Q: What does r2SCAN+rVV10 give for orthorhombic cesium copper tribromide (CsCuBr3) in #20?
A: The spin polarisation of the current along its most favourable direction is 0.0 %.

Q: What does r2SCAN give for double perovskite IrLiO6Sm2?
A: The spin polarisation of the current along its most favourable direction is 0.0 %, the largest altermagnetic splitting between spin-up and spin-down bands is 0.00 eV, the avg. altermagnetic splitting ΔE_avg is 0.000 eV and the altermagnetic (AM) stabilisation energy ΔE = min(E_non-AM) − min(EAM) is -19.2 meV per magnetic atom.

Q: What does r2SCAN+U give for monoclinic F5Li2Mn in #15?
A: The spin polarisation of the current along its most favourable direction is 0.0 %, the largest altermagnetic splitting between spin-up and spin-down bands is 0.00 eV, the avg. altermagnetic splitting ΔE_avg is 0.000 eV and the altermagnetic (AM) stabilisation energy ΔE = min(E_non-AM) − min(EAM) is -0.4 meV per magnetic atom.

Q: What does r2SCAN+rVV10 give for monoclinic Fe2KS4Tc in #8?
A: The spin polarisation of the current along its most favourable direction is 0.0 %, the largest altermagnetic splitting between spin-up and spin-down bands is 0.00 eV and the avg. altermagnetic splitting ΔE_avg is 0.000 eV.

Q: What does r2SCAN+U give for Ni2F5 in C2/c?
A: The spin polarisation of the current along its most favourable direction is 0.0 %, the largest altermagnetic splitting between spin-up and spin-down bands is 0.00 eV, the avg. altermagnetic splitting ΔE_avg is 0.000 eV and the altermagnetic (AM) stabilisation energy ΔE = min(E_non-AM) − min(EAM) is -6.2 meV per magnetic atom.

Q: What does r2SCAN give for BaRuO4 in Cc?
A: The spin polarisation of the current along its most favourable direction is 0.0 %, the largest altermagnetic splitting between spin-up and spin-down bands is 0.00 eV, the avg. altermagnetic splitting ΔE_avg is 0.000 eV and the altermagnetic (AM) stabilisation energy ΔE = min(E_non-AM) − min(EAM) is -3.4 meV per magnetic atom.

Task: estimate the r2SCAN+U result for orthorhombic F4FeLi in #18.
Answer: spin polarisation of the current along its most favourable direction 0.0 %, largest altermagnetic splitting between spin-up and spin-down bands 0.00 eV, avg. altermagnetic splitting ΔE_avg 0.000 eV and altermagnetic (AM) stabilisation energy ΔE = min(E_non-AM) − min(EAM) -0.3 meV per magnetic atom

Task: estimate the r2SCAN+U result for orthorhombic lithium iron silicate (Li2FeSiO4) in #31.
Answer: spin polarisation of the current along its most favourable direction 0.0 %, largest altermagnetic splitting between spin-up and spin-down bands 0.00 eV, avg. altermagnetic splitting ΔE_avg 0.000 eV and altermagnetic (AM) stabilisation energy ΔE = min(E_non-AM) − min(EAM) -3.6 meV per magnetic atom

Task: estimate the r2SCAN+U result for orthorhombic LiMnO4V in #63.
Answer: spin polarisation of the current along its most favourable direction 0.0 %, largest altermagnetic splitting between spin-up and spin-down bands 0.00 eV, avg. altermagnetic splitting ΔE_avg 0.000 eV and altermagnetic (AM) stabilisation energy ΔE = min(E_non-AM) − min(EAM) -2.7 meV per magnetic atom

Task: estimate the r2SCAN result for monoclinic Mn2NaO6Sb in #12.
Answer: spin polarisation of the current along its most favourable direction 0.0 %, largest altermagnetic splitting between spin-up and spin-down bands 0.00 eV and avg. altermagnetic splitting ΔE_avg 0.000 eV

Q: What does r2SCAN+rVV10 give for Cu2Mg4TiO8 in I4/mmm?
A: The spin polarisation of the current along its most favourable direction is 0.0 %, the largest altermagnetic splitting between spin-up and spin-down bands is 0.00 eV and the avg. altermagnetic splitting ΔE_avg is 0.000 eV.

Q: What does r2SCAN+rVV10 give for monoclinic CoO4Te in #14?
A: The spin polarisation of the current along its most favourable direction is 0.0 %, the largest altermagnetic splitting between spin-up and spin-down bands is 0.00 eV, the avg. altermagnetic splitting ΔE_avg is 0.000 eV and the altermagnetic (AM) stabilisation energy ΔE = min(E_non-AM) − min(EAM) is -9.5 meV per magnetic atom.

Task: estimate the r2SCAN result for perovskite CaCoH3.
Answer: spin polarisation of the current along its most favourable direction 0.0 %, largest altermagnetic splitting between spin-up and spin-down bands 0.00 eV and avg. altermagnetic splitting ΔE_avg 0.000 eV

Task: estimate the r2SCAN+U+rVV10 result for tetragonal Br6ClCsMo2 in #141.
Answer: spin polarisation of the current along its most favourable direction 0.0 %, largest altermagnetic splitting between spin-up and spin-down bands 0.00 eV, avg. altermagnetic splitting ΔE_avg 0.000 eV and altermagnetic (AM) stabilisation energy ΔE = min(E_non-AM) − min(EAM) -1.4 meV per magnetic atom

Task: estimate the r2SCAN result for orthorhombic AlO4Ru in #30.
Answer: spin polarisation of the current along its most favourable direction 0.0 %, largest altermagnetic splitting between spin-up and spin-down bands 0.00 eV, avg. altermagnetic splitting ΔE_avg 0.000 eV and altermagnetic (AM) stabilisation energy ΔE = min(E_non-AM) − min(EAM) -20.0 meV per magnetic atom

Task: estimate the r2SCAN+U result for monoclinic F7FeMnNa in #9.
Answer: spin polarisation of the current along its most favourable direction 0.0 %, largest altermagnetic splitting between spin-up and spin-down bands 0.00 eV, avg. altermagnetic splitting ΔE_avg 0.000 eV and altermagnetic (AM) stabilisation energy ΔE = min(E_non-AM) − min(EAM) 0.0 meV per magnetic atom

Task: estimate the r2SCAN result for orthorhombic lithium chromate(V) (Li3CrO4) in #31.
Answer: spin polarisation of the current along its most favourable direction 0.0 %, largest altermagnetic splitting between spin-up and spin-down bands 0.00 eV, avg. altermagnetic splitting ΔE_avg 0.000 eV and altermagnetic (AM) stabilisation energy ΔE = min(E_non-AM) − min(EAM) -11.5 meV per magnetic atom

Task: estimate the r2SCAN+U result for tetragonal O4TcV in #109.
Answer: spin polarisation of the current along its most favourable direction 0.0 %, largest altermagnetic splitting between spin-up and spin-down bands 0.00 eV, avg. altermagnetic splitting ΔE_avg 0.000 eV and altermagnetic (AM) stabilisation energy ΔE = min(E_non-AM) − min(EAM) -19.5 meV per magnetic atom

Q: What does r2SCAN+U give for orthorhombic CrGeLiO4 in #63?
A: The spin polarisation of the current along its most favourable direction is 0.0 %, the largest altermagnetic splitting between spin-up and spin-down bands is 0.00 eV, the avg. altermagnetic splitting ΔE_avg is 0.000 eV and the altermagnetic (AM) stabilisation energy ΔE = min(E_non-AM) − min(EAM) is -0.9 meV per magnetic atom.

Task: estimate the r2SCAN result for tetragonal CuF6K2Pd in #139.
Answer: spin polarisation of the current along its most favourable direction 0.0 %, largest altermagnetic splitting between spin-up and spin-down bands 0.00 eV and avg. altermagnetic splitting ΔE_avg 0.000 eV

Task: estimate the r2SCAN+U result for triclinic CrMoO7V in #2.
Answer: spin polarisation of the current along its most favourable direction 0.0 %, largest altermagnetic splitting between spin-up and spin-down bands 0.00 eV and avg. altermagnetic splitting ΔE_avg 0.000 eV

Q: What does r2SCAN give for Mn2NbN3 in Cc?
A: The spin polarisation of the current along its most favourable direction is 0.0 %, the largest altermagnetic splitting between spin-up and spin-down bands is 0.00 eV, the avg. altermagnetic splitting ΔE_avg is 0.000 eV and the altermagnetic (AM) stabilisation energy ΔE = min(E_non-AM) − min(EAM) is -3.3 meV per magnetic atom.

Q: What does r2SCAN give for triclinic CuF6MnRb in #2?
A: The spin polarisation of the current along its most favourable direction is 0.0 %, the largest altermagnetic splitting between spin-up and spin-down bands is 0.00 eV and the avg. altermagnetic splitting ΔE_avg is 0.000 eV.

Q: What does r2SCAN+rVV10 give for cubic KO3Os?
A: The spin polarisation of the current along its most favourable direction is 0.0 %, the largest altermagnetic splitting between spin-up and spin-down bands is 0.00 eV and the avg. altermagnetic splitting ΔE_avg is 0.000 eV.